LaCoSn (space group P4/nmm), double counting: fixed, bands: r2scan, kelvin: 600 / r²SCAN+DMFT at 600 K with a fixed double counting, paramagnetic, with an assumed rate for phonons / resistivity at 600 K by DMFT 195 μΩ cm
HfTa3Fe5Sb4 (space group R3m), double counting: fixed, bands: r2scan, kelvin: 600 / r²SCAN+DMFT at 600 K with a fixed double counting, paramagnetic, with an assumed rate for phonons / resistivity at 600 K by DMFT 1583 μΩ cm
rhombohedral Fe14MnTi6Si7 (space group R-3, #148) / r²SCAN+DMFT at 600 K with a fixed double counting, paramagnetic, with an assumed rate for phonons / resistivity at 600 K by DMFT 885 μΩ cm / paramagnet's Seebeck coefficient at 600 K by DMFT -34 μV/K
cubic Mn12Dy11C18 (space group I-43m, #217) / r²SCAN+DMFT at 600 K with a fixed double counting, paramagnetic, with an assumed rate for phonons / resistivity at 600 K by DMFT 267 μΩ cm / Seebeck coefficient at 600 K by DMFT 1 μV/K